Computed values

ordered Hf0.5Zr0.5O2 (No. 7), Sc on the Hf site paired with N on the O site (Sc_Hf–N_O), an ordered alloy, in its lowest form at each charge | r2SCAN meta-GGA (remark: not checked against measurements) | lowest principal value of the force dipole tensor at defect charge q = 0 (positive when it dilates the crystal): -1.6 eV | intermediate eigenvalue of the elastic dipole tensor in charge state 0 (positive for lattice expansion): 9.4 eV | elastic dipole tensor, max. principal value (q = 0, > 0 for expansion): 10.9 eV
C-type scandium(III) oxide, Zr on the Sc site paired with F on the O site (Zr_Sc–F_O), in its lowest form at each charge | DD-r2SCAN (remark: the supercell may bias an open shell's anisotropy; not checked against measurements) | min eig(Pij), elastic dipole tensor, q = +1, EF − E_VBM = 0 (positive for expansion): 4.8 eV | middle eigenvalue of the elastic dipole tensor, charge state +1, EF at the valence band maximum (positive for lattice expansion): 5.5 eV | maximum eigenvalue of the elastic dipole tensor Pij for q = +1 and EF = E_VBM (positive = expansive): 7.6 eV
bixbyite yttrium(III) oxide, Hf on the Y site paired with Ge on the Y site (Hf_Y–Ge_Y), in its lowest form at each charge | DD-r2SCAN (remark: not checked against measurements) | lowest principal value of the force dipole tensor at defect charge q = 0 (positive when it dilates the crystal): -9.2 eV | intermediate eigenvalue of the elastic dipole tensor in charge state 0 (positive for lattice expansion): -2.3 eV | elastic dipole tensor, max. principal value (q = 0, > 0 for expansion): -0.5 eV
monoclinic hafnium dioxide, Sn on the Hf site paired with Mg on the Hf site (Sn_Hf–Mg_Hf), in its lowest form at each charge | r2SCAN meta-GGA (remark: the pair may not be bound; not checked against measurements) | min eig(Pij), elastic dipole tensor, q = -4, EF − E_VBM = 0 (positive for expansion): 14.1 eV | middle eigenvalue of the elastic dipole tensor, charge state -4, EF at the valence band maximum (positive for lattice expansion): 18.0 eV | maximum eigenvalue of the elastic dipole tensor Pij for q = -4 and EF = E_VBM (positive = expansive): 38.0 eV
beta-carborundum, B on the Si site paired with Al on the Si site (B_Si–Al_Si), in its lowest form at each charge | HSE06 hybrid DFT (remark: not checked against measurements) | min eig(Pij), elastic dipole tensor, q = -1, EF − E_VBM = 0 (positive for expansion): -6.7 eV | middle eigenvalue of the elastic dipole tensor, charge state -1, EF at the valence band maximum (positive for lattice expansion): -2.8 eV | maximum eigenvalue of the elastic dipole tensor Pij for q = -1 and EF = E_VBM (positive = expansive): -1.7 eV
rhombohedral LaAlO3 (R-3c), Co on Al's site, in its lowest form at each charge | HSE06 hybrid DFT (remark: rough, as the host's stress is far from linear; the supercell may bias an open shell's anisotropy; a doubtful electronic state; not checked against measurements) | min eig(Pij), elastic dipole tensor, q = +1, EF − E_VBM = 0 (positive for expansion): -1.4 eV | middle eigenvalue of the elastic dipole tensor, charge state +1, EF at the valence band maximum (positive for lattice expansion): -0.5 eV | maximum eigenvalue of the elastic dipole tensor Pij for q = +1 and EF = E_VBM (positive = expansive): -0.5 eV
wurtzite GaN (P63mc), Be on Ga's site next to P on N's site, in its lowest form at each charge | r2SCAN meta-GGA (remark: not checked against measurements) | lowest principal value of the force dipole tensor at defect charge q = 0 (positive when it dilates the crystal): 5.6 eV | intermediate eigenvalue of the elastic dipole tensor in charge state 0 (positive for lattice expansion): 7.7 eV | elastic dipole tensor, max. principal value (q = 0, > 0 for expansion): 9.0 eV
elemental silver, Ag vacancy paired with Sn at a substitutional site (V_Ag–Sn_Ag), in the lowest form on its migration path | r2SCAN meta-GGA (remark: a rival form or path lies close; the same calculation in PBEsol missed its lab check) | lowest principal elastic dipole moment (positive sign: defect expands the lattice): -0.1 eV | median of the three elastic dipole tensor eigenvalues (positive when the crystal tends to expand): 0.1 eV | largest eigenvalue of the defect force-dipole tensor (positive when the defect expands the lattice): 0.4 eV
β-trisilicon tetranitride, Ti on the Si site paired with Mg on the Si site (Ti_Si–Mg_Si), in its lowest form at each charge | HSE06 hybrid DFT (remark: not checked against measurements) | min eig(Pij), elastic dipole tensor, q = -2, EF − E_VBM = 0 (positive for expansion): 20.8 eV | middle eigenvalue of the elastic dipole tensor, charge state -2, EF at the valence band maximum (positive for lattice expansion): 24.9 eV | maximum eigenvalue of the elastic dipole tensor Pij for q = -2 and EF = E_VBM (positive = expansive): 36.3 eV
gold, Be at a substitutional site (Be_Au) | RPBE (remark: the same calculation in PBEsol missed its lab check) | lowest principal elastic dipole moment (positive sign: defect expands the lattice): -4.1 eV | median of the three elastic dipole tensor eigenvalues (positive when the crystal tends to expand): -4.1 eV | largest eigenvalue of the defect force-dipole tensor (positive when the defect expands the lattice): -2.4 eV
zircon-type hafnium orthosilicate, interstitial As atom (As_i), in the lowest form on its migration path | HSE06 hybrid DFT (remark: a rival form or path lies close; not checked against measurements) | min eig(Pij), elastic dipole tensor, q = +3, EF − E_VBM = 0 (positive for expansion): 13.2 eV | middle eigenvalue of the elastic dipole tensor, charge state +3, EF at the valence band maximum (positive for lattice expansion): 25.8 eV | maximum eigenvalue of the elastic dipole tensor Pij for q = +3 and EF = E_VBM (positive = expansive): 32.3 eV
hexagonal lanthanum(III) oxide (No. 164), interstitial Br atom (Br_i), in the lowest form on its migration path | HSE06 hybrid DFT (remark: not checked against measurements) | min eig(Pij), elastic dipole tensor, q = -1, EF − E_VBM = 0 (positive for expansion): 27.3 eV | middle eigenvalue of the elastic dipole tensor, charge state -1, EF at the valence band maximum (positive for lattice expansion): 29.9 eV | maximum eigenvalue of the elastic dipole tensor Pij for q = -1 and EF = E_VBM (positive = expansive): 35.8 eV
indium(III) phosphide, P on the In site paired with P on the In site (P_In–P_In), in its lowest form at each charge | r2SCAN meta-GGA | min eig(Pij), elastic dipole tensor, q = +2, EF − E_VBM = 0 (positive for expansion): -18.1 eV | middle eigenvalue of the elastic dipole tensor, charge state +2, EF at the valence band maximum (positive for lattice expansion): -17.4 eV | maximum eigenvalue of the elastic dipole tensor Pij for q = +2 and EF = E_VBM (positive = expansive): 1.0 eV
monoclinic ZrO2 (P21/c), Ca on Zr's site next to a vacancy of O, in its lowest form at each charge | DD-r2SCAN (remark: not checked against measurements) | min eig(Pij), elastic dipole tensor, q = -2, EF − E_VBM = 0 (positive for expansion): 5.7 eV | middle eigenvalue of the elastic dipole tensor, charge state -2, EF at the valence band maximum (positive for lattice expansion): 6.4 eV | maximum eigenvalue of the elastic dipole tensor Pij for q = -2 and EF = E_VBM (positive = expansive): 14.9 eV
α-quartz SiO2 (P3221), Ga on Si's site next to Ga on Si's site, in its lowest form at each charge | r2SCAN meta-GGA (remark: the supercell may bias an open shell's anisotropy; not checked against measurements) | min eig(Pij), elastic dipole tensor, q = -1, EF − E_VBM = 0 (positive for expansion): 0.9 eV | middle eigenvalue of the elastic dipole tensor, charge state -1, EF at the valence band maximum (positive for lattice expansion): 3.4 eV | maximum eigenvalue of the elastic dipole tensor Pij for q = -1 and EF = E_VBM (positive = expansive): 7.8 eV
elemental silicon, Se at a substitutional site paired with Sb at a substitutional site (Se_Si–Sb_Si), in its lowest form at each charge | r2SCAN meta-GGA | lowest principal value of the force dipole tensor at defect charge q = 0 (positive when it dilates the crystal): 6.6 eV | intermediate eigenvalue of the elastic dipole tensor in charge state 0 (positive for lattice expansion): 6.6 eV | elastic dipole tensor, max. principal value (q = 0, > 0 for expansion): 14.4 eV
beta-gallia (No. 12), S on the O site paired with N on the O site (S_O–N_O), in its lowest form at each charge | DD-r2SCAN (remark: not checked against measurements) | min eig(Pij), elastic dipole tensor, q = +3, EF − E_VBM = 0 (positive for expansion): 7.9 eV | middle eigenvalue of the elastic dipole tensor, charge state +3, EF at the valence band maximum (positive for lattice expansion): 15.9 eV | maximum eigenvalue of the elastic dipole tensor Pij for q = +3 and EF = E_VBM (positive = expansive): 31.8 eV
alpha-Al2O3 (R-3c), Hf on Al's site next to La on Al's site, in its lowest form at each charge | r2SCAN meta-GGA (remark: the supercell may bias an open shell's anisotropy; not checked against measurements) | min eig(Pij), elastic dipole tensor, q = -1, EF − E_VBM = 0 (positive for expansion): 37.2 eV | middle eigenvalue of the elastic dipole tensor, charge state -1, EF at the valence band maximum (positive for lattice expansion): 57.8 eV | maximum eigenvalue of the elastic dipole tensor Pij for q = -1 and EF = E_VBM (positive = expansive): 67.0 eV
rutile stannic oxide, Ta on the Sn site (Ta_Sn), in its lowest form at each charge | HSE06 hybrid DFT (remark: not checked against measurements) | min eig(Pij), elastic dipole tensor, q = +1, EF − E_VBM = 0 (positive for expansion): -5.3 eV | middle eigenvalue of the elastic dipole tensor, charge state +1, EF at the valence band maximum (positive for lattice expansion): -3.8 eV | maximum eigenvalue of the elastic dipole tensor Pij for q = +1 and EF = E_VBM (positive = expansive): -0.5 eV
zinc-blende GaAs (F-43m), B on Ga's site next to Ga on As's site, in its lowest form at each charge | r2SCAN meta-GGA | min eig(Pij), elastic dipole tensor, q = -1, EF − E_VBM = 0 (positive for expansion): -12.0 eV | middle eigenvalue of the elastic dipole tensor, charge state -1, EF at the valence band maximum (positive for lattice expansion): -6.6 eV | maximum eigenvalue of the elastic dipole tensor Pij for q = -1 and EF = E_VBM (positive = expansive): -5.6 eV
gallium(III) phosphide, Te on the P site paired with Mg on the Ga site (Te_P–Mg_Ga), in its lowest form at each charge | r2SCAN meta-GGA (remark: not checked against measurements) | lowest principal value of the force dipole tensor at defect charge q = 0 (positive when it dilates the crystal): 10.1 eV | intermediate eigenvalue of the elastic dipole tensor in charge state 0 (positive for lattice expansion): 12.8 eV | elastic dipole tensor, max. principal value (q = 0, > 0 for expansion): 12.8 eV
zinc(II) oxide, N on the O site paired with Al on the Zn site (N_O–Al_Zn), in its lowest form at each charge | r2SCAN meta-GGA (remark: not checked against measurements) | lowest principal value of the force dipole tensor at defect charge q = 0 (positive when it dilates the crystal): -3.1 eV | intermediate eigenvalue of the elastic dipole tensor in charge state 0 (positive for lattice expansion): -3.1 eV | elastic dipole tensor, max. principal value (q = 0, > 0 for expansion): -2.9 eV
wurtzite AlN (P63mc), Hf on Al's site next to Sc on Al's site, in its lowest form at each charge | DD-r2SCAN (remark: not checked against measurements) | min eig(Pij), elastic dipole tensor, q = +1, EF − E_VBM = 0 (positive for expansion): 18.5 eV | middle eigenvalue of the elastic dipole tensor, charge state +1, EF at the valence band maximum (positive for lattice expansion): 21.0 eV | maximum eigenvalue of the elastic dipole tensor Pij for q = +1 and EF = E_VBM (positive = expansive): 21.8 eV
sinoite (disilicon dinitride oxide), interstitial Zr atom (Zr_i), in the lowest form on its migration path | r2SCAN meta-GGA (remark: the supercell may bias an open shell's anisotropy; not checked against measurements) | min eig(Pij), elastic dipole tensor, q = +2, EF − E_VBM = 0 (positive for expansion): -5.4 eV | middle eigenvalue of the elastic dipole tensor, charge state +2, EF at the valence band maximum (positive for lattice expansion): -1.1 eV | maximum eigenvalue of the elastic dipole tensor Pij for q = +2 and EF = E_VBM (positive = expansive): 5.9 eV
c-boron nitride, Mg on the B site paired with C on the B site (Mg_B–C_B), in its lowest form at each charge | HSE06 hybrid DFT (remark: not checked against measurements) | min eig(Pij), elastic dipole tensor, q = +1, EF − E_VBM = 0 (positive for expansion): 18.0 eV | middle eigenvalue of the elastic dipole tensor, charge state +1, EF at the valence band maximum (positive for lattice expansion): 22.0 eV | maximum eigenvalue of the elastic dipole tensor Pij for q = +1 and EF = E_VBM (positive = expansive): 24.1 eV
tetragonal germanium oxide, Al on the Ge site paired with Al on the Ge site (Al_Ge–Al_Ge), in its lowest form at each charge | r2SCAN meta-GGA (remark: the pair may not be bound; not checked against measurements) | min eig(Pij), elastic dipole tensor, q = -2, EF − E_VBM = 0 (positive for expansion): -0.9 eV | middle eigenvalue of the elastic dipole tensor, charge state -2, EF at the valence band maximum (positive for lattice expansion): 0.9 eV | maximum eigenvalue of the elastic dipole tensor Pij for q = -2 and EF = E_VBM (positive = expansive): 1.1 eV
Cu2O (Pn-3m), Zn on Cu's site next to Zn on Cu's site, in its lowest form at each charge | DD-r2SCAN (remark: the pair may not be bound; not checked against measurements) | min eig(Pij), elastic dipole tensor, q = +2, EF − E_VBM = 0 (positive for expansion): 2.1 eV | middle eigenvalue of the elastic dipole tensor, charge state +2, EF at the valence band maximum (positive for lattice expansion): 2.4 eV | maximum eigenvalue of the elastic dipole tensor Pij for q = +2 and EF = E_VBM (positive = expansive): 3.2 eV
germanium, Os at a substitutional site (Os_Ge), in its lowest form at each charge | DD-r2SCAN | min eig(Pij), elastic dipole tensor, q = -1, EF − E_VBM = 0 (positive for expansion): -2.3 eV | middle eigenvalue of the elastic dipole tensor, charge state -1, EF at the valence band maximum (positive for lattice expansion): -2.1 eV | maximum eigenvalue of the elastic dipole tensor Pij for q = -1 and EF = E_VBM (positive = expansive): 3.1 eV
zircon (ZrSiO4), interstitial N atom (N_i), in the lowest form on its migration path | HSE06 hybrid DFT (remark: not checked against measurements) | min eig(Pij), elastic dipole tensor, q = +3, EF − E_VBM = 0 (positive for expansion): 2.3 eV | middle eigenvalue of the elastic dipole tensor, charge state +3, EF at the valence band maximum (positive for lattice expansion): 14.3 eV | maximum eigenvalue of the elastic dipole tensor Pij for q = +3 and EF = E_VBM (positive = expansive): 20.1 eV
wurtzite beryllia, B on the Be site paired with B on the Be site (B_Be–B_Be), in its lowest form at each charge | r2SCAN meta-GGA (remark: not checked against measurements) | min eig(Pij), elastic dipole tensor, q = -1, EF − E_VBM = 0 (positive for expansion): -1.1 eV | middle eigenvalue of the elastic dipole tensor, charge state -1, EF at the valence band maximum (positive for lattice expansion): 10.6 eV | maximum eigenvalue of the elastic dipole tensor Pij for q = -1 and EF = E_VBM (positive = expansive): 25.2 eV